Calculated properties

Crystal; Space group; Functional; Result
CPSc3; Cmcm, #63; r2SCAN meta-GGA; "volume scaling exponent of the magnetic moment 0.56; incompressibility K 112 GPa"
InMgSr4; C2/c, #15; r2SCAN meta-GGA; average volume per atom 44.7 Å3/atom